1. Mg2Cd2HgTe5 [Imm2]: HSE06 calculated bandgap energy 1.79 eV
2. InSnI3 [R-3]: HSE06 calculated bandgap energy 2.40 eV
3. (100) TiV2N surface [P4/nmm], 6.0 Å slab: HSE06 calculated bandgap energy 0.00 eV
4. ordered TiIn0.8Al0.2 [P4/mmm]: HSEsol calculated bandgap energy 0.00 eV